DFT results

With r²SCAN+rVV10 with HSE06 band edges, we obtain for ZrCoBi(110) covered by TmNiSb(110) (remark: 4f levels left out) a VBO (film − the substrate) of 0.526 eV and a CBO (film − the substrate) of -0.387 eV.

With r²SCAN with HSE06 band edges, we obtain for a Pt₃Ir gate on a-HfO₂ (remark: a learned potential made the glass; doubtful) a p-type barrier height of 2.88 eV.

Calculations on I4/mmm In(101) on P6/mmm YSi2(10-10) with r²SCAN+rVV10 yield a work of separation of 1.31 J/m^2, a shortest nearest-neighbour distance across the interface of 2.72 Å and a work function of the film minus that of the substrate of -0.556 eV.

With a dielectric-dependent hybrid with spin–orbit coupling, we obtain for SrSnO3/KNbO3 on KNbO3(001) (remark: this method failed a lab check: barrier for electrons) a CBO (second layer − the first layer) of -0.936 eV.

With r²SCAN+rVV10, we obtain for KLaO₂(10-14) on top of SrTiO₃(110) a work of separation of 0.557 J/m^2, a shortest nearest-neighbour distance across the interface of 2.41 Å and an interfacial dipole energy of -0.881 eV.

With r²SCAN+rVV10, we obtain for TaAs₂(10-1) on top of NbAs₂(10-1), fit 2 a work of separation of 2.70 J/m^2, a shortest nearest-neighbour distance across the interface of 2.67 Å and a work function of the film minus that of the substrate of -0.0481 eV.

Calculations on Hf₃CoSi₃ (C2/m) with DFT (r2SCAN) yield an atomic volume of 15.8 Å³ per atom.

Calculations on the Er₅Si₃–SiGe(001) interface with DFT (r2SCAN) yield an energy per unit interface area of 0.258 J/m^2.

Calculations on a NbRu(110) contact to MoSe₂(0001) with r²SCAN+rVV10 with HSE06 band edges (remark: this method failed a lab check: a barrier's change between two metals on one substrate) yield an n-type barrier height of 0.610 eV and a p-type barrier height of 0.792 eV.

With r²SCAN+rVV10, we obtain for Pd₃S(001) on top of PrBr₃(10-10) (remark: this method failed a lab check: work of separation) a work of separation of 0.703 J/m^2.

Calculations on 1L PbI₂/Tl(0001) with r²SCAN+rVV10 yield an energy per unit area to separate the interface into unrelaxed slabs of 0.269 J/m^2, a sheet-to-surface distance of 3.43 Å, a WF of the contact of 3.58 eV and a vacuum level change (sheet-covered minus bare surface) of 0.113 eV.

Calculations on a ZrS(001) contact to CdO(100) with r²SCAN+rVV10 with HSE06 band edges (remark: this method failed a lab check: a barrier's change between two metals on one substrate) yield an n-type barrier height of -1.01 eV and a p-type barrier height of 1.89 eV.

Calculations on 1L HfS₂/Ru(11-20) with r²SCAN+rVV10 (remark: the sheet didn't stay whole) yield an energy per unit area to separate the interface into unrelaxed slabs of 2.81 J/m^2, a sheet-to-surface distance of 1.34 Å, a WF of the contact of 4.45 eV and a vacuum level change (sheet-covered minus bare surface) of 0.716 eV.

Calculations on F-43m BN(111)B on Cmc21 Al4CO4(110) with r²SCAN+rVV10 yield a work of separation of 2.06 J/m^2, a shortest nearest-neighbour distance across the interface of 1.33 Å and an interfacial dipole energy of 0.0688 eV.

Calculations on PbSe(110) covered by ScAlN₂(110) [wurtzite (10-10)], fit 2 with r²SCAN+rVV10 with HSE06 band edges yield a VBO (film − the substrate) of -1.74 eV and a CBO (film − the substrate) of 2.16 eV.

Calculations on a V₃Sn(100) contact to RbI(100) with r²SCAN+rVV10 with HSE06 band edges (remark: this method failed a lab check: a barrier's change between two metals on one substrate) yield an n-type barrier height of 1.39 eV and a p-type barrier height of 3.21 eV.

With r²SCAN+rVV10, we obtain for Al(111) on top of TiO₂(110) [P4₂/mnm], fit 3 (remark: this method failed a lab check: work of separation) a work of separation of 1.10 J/m^2.

Calculations on cubic NbN(100) on top of Ar(111) with r²SCAN+rVV10 (remark: this method failed a lab check: work of separation) yield a work of separation of 0.241 J/m^2.

Calculations on Pb(001) on V-ended V2AlC(0001) (211 MAX structure) with r²SCAN+rVV10 yield a work of separation of 2.59 J/m^2, a work of adhesion W_ad (at most 2γ_metal) of 0.933 J/m^2, a wetting angle of 0 degrees and a separation between the metal and substrate slabs of 2.35 Å.

With r²SCAN+rVV10, we obtain for P63mc AlN(11-20) on P21/c TaON(100) a work of separation of 3.38 J/m^2, a shortest nearest-neighbour distance across the interface of 1.71 Å and an interfacial dipole energy of -1.97 eV.

Calculations on Sc₂Se₃(001) covered by CdF₂(110) with r²SCAN+rVV10 with HSE06 band edges yield a VBO (film − the substrate) of -4.84 eV and a CBO (film − the substrate) of -0.861 eV.

With DFT (r2SCAN), we obtain for Y₂Cr₂C₃ (C2/m) an atomic volume of 13.5 Å³ per atom.

Calculations on TiGa₃(101) on top of Au(111) with r²SCAN+rVV10 yield a work of separation of 2.73 J/m^2, a shortest nearest-neighbour distance across the interface of 2.48 Å and a work function of the film minus that of the substrate of -0.804 eV.

With r²SCAN with HSE06 band edges, we obtain for OsTa on amorphous SiO2 (remark: a learned potential made the glass; doubtful) a p-type barrier height of 5.24 eV.